Computed values

| compound | space group | theory | remark | result |
|---|---|---|---|---|
| tetragonal Cu-In-Au-Sn compound Cu2InAuSn2 | P-4m2, No. 115 | SevenNet-0 (machine-learned potential) | - | highest zone-centre vibration of the computed cell 169.5 cm⁻¹; energy of mixing from CuInSn and CuAuSn in the P42/mmc structure 1.686 meV/atom |
| rhombohedral indium aluminum nitride In4Al3N7 | R3m, No. 160 | DFT-PBEsol | doubtful: two programs disagree under PBEsol | formation energy -0.50 eV per atom |